{"formula": "Cl on O's site in amorphous In-Ga oxide (In:Ga = 1:1)", "case": "at an O site originally bonded to Ga at 1.83 Å, In at 2.09 Å, In at 2.10 Å", "xc": "HSE06 (relaxed in HSE06)", "remark": "a learned potential made the glass; not checked against measurements; one site in one model; the ion has left its site, so it's more like an interstitial near a neutral vacancy", "E_c − ε(+1/−1) [eV]": -0.36}